Compound & Symmetry & Case & Theory & Remark & Result \\
\hline
SrAgH & Cmcm & - & DFT (r2SCAN) & - & ΔHf -0.36 eV/atom \\
TbInTa2O8 & P2 & - & DFT (r2SCAN) & 4f moments left out & magnetic moment per atom 0.00 μB per atom \\
K4P3 & Cmcm & - & DFT-PBEsol & - & PBEsol orientation-averaged coefficient of linear thermal expansion α at room temperature in the full quasiharmonic approximation 31.0 ×10⁻⁶ K⁻¹; fraction of the positive thermal expansion canceled by negative-Grüneisen modes at room temperature (PBEsol) 14 %; (∂T/∂P)_S at room temperature from PBEsol 16.5 K/GPa \\
CsCu2Si & #166 & - & DFT (r2SCAN) & - & electron-phonon resistivity at 300 K 26.2 μΩ cm \\
NbO2Br & #8 & - & r²SCAN+rVV10 & - & ΔHf -2.19 eV/atom \\
AcGaF6 & R-3m & - & r²SCAN+rVV10 & - & mean atomic volume 12.6 Å³/atom \\
ThZrBr8 & C2 & - & r²SCAN+rVV10 with independent particles and HSE06's gap, where absorption reaches 1 per μm & by direct transitions alone, 0.22 eV above the indirect gap & absorption onset (α = 1 μm⁻¹) 3.90 eV \\
MgHf & P4/nmm & - & DFT (r2SCAN) & - & phonon-limited resistivity along the most conductive direction at room temperature 13.42 μΩ cm; maximum-to-minimum directional resistivity ratio 2.16; ρph(77 K) from Ziman's formula with r2SCAN 2.79 μΩ cm; r2SCAN relative temperature coefficient of the electron-phonon resistivity, d(ln ρ)/dT, at room temperature 0.357 % per K; r2SCAN Drude scattering time τ at room temperature 19.5 fs; ħω_p (r²SCAN) 3.92 eV \\
PtBrF & P3m1 & - & r²SCAN+rVV10 & - & magnetic moment per atom 0.00 μB per atom \\
BaMn2Bi2 & P-3m1 & - & hybrid DFT (HSE06) & - & theoretical E_gap 0.81 eV \\
Ac2RuZn & #38 & - & DFT (r2SCAN) & - & magnetic moment per atom 0.00 μB per atom \\
Ba2PdTl & #164 & - & DFT (r2SCAN) & - & mean atomic volume 36.9 Å³/atom \\
SrMgS4 & #97 & - & HSE06+D3 & - & ΔHf -1.24 eV/atom \\
Li2IrGa3 & P-3m1 & - & DFT (r2SCAN) & - & mean atomic volume 13.8 Å³/atom \\
K2NbP2 & Ibam & - & hybrid DFT (HSE06) & - & theoretical E_gap 0.82 eV \\
K2Hf(AsO4)2 & P-3 & - & DFT (r2SCAN) & - & density 3.98 g/cm3; energy above the convex hull of competing phases -7 meV/atom; cohesive energy per atom 5.01 eV/atom \\
SrTc2P2 & I4/mmm & - & DFT (r2SCAN) & - & largest atomic magnetic moment 0.32 Bohr magnetons; spontaneous magnetization 0.10 T; absolute DOS spin polarization at EF 27 %; energetic preference for ferromagnetism over the lowest-lying alternative ordering 12 meV per magnetic atom \\
Na2GeSe2 & P21/m & - & DFT (r2SCAN) & - & mean atomic volume 27.4 Å³/atom \\
SrZnO2 & Pnma & temperature: 300 & Boltzmann equation in PET-MAD, on a structure that the potential relaxed and DFT didn't & - & orientationally averaged κph at room temperature from the BTE with MLIP force constants 4.93 W m⁻¹ K⁻¹; largest eigenvalue of the κl tensor at room temperature (MLIP + BTE) 6.14 W m⁻¹ K⁻¹; κL along the lowest-κ direction at room temperature (MLIP, BTE) 3.23 W m⁻¹ K⁻¹; κL anisotropy (max/min) at room temperature from the phonon BTE with an ML potential 1.90; average lattice thermal conductivity without isotope scattering at room temperature from the Boltzmann transport equation with a machine-learned interatomic potential 4.97 W m⁻¹ K⁻¹; average fractional linewidth Γ/ω at room temperature from the phonon BTE with an ML potential 2.9 % \\
Nb3MoC4 & #166 & - & DFT (r2SCAN) & - & density 7.97 g/cm3; energy above the convex hull of competing phases 82 meV/atom; cohesive energy per atom 7.36 eV/atom; density of states at the Fermi level 0.39 per eV per atom \\
K2Nb2O5 & P4/mmm & - & DFT (r2SCAN) & - & magnetic moment per atom 0.00 μB per atom \\
PbBrCl3 & P21/m & - & DFT (r2SCAN) & - & r2SCAN high-frequency relative permittivity 4.61 \\
K3PdF5 & #62 & - & G0W0 with the Bethe-Salpeter equation (from r²SCAN) & - & theoretical optical bandgap at the G0W0/BSE level 1.74 eV; energy of the lowest-lying direct excitonic state at the G₀W₀+BSE level 1.81 eV; theoretical exciton binding energy included in the optical gap 3.73 eV \\
LiBeF3 & #148 & - & DFT (r2SCAN) & - & ε∞ 1.69 \\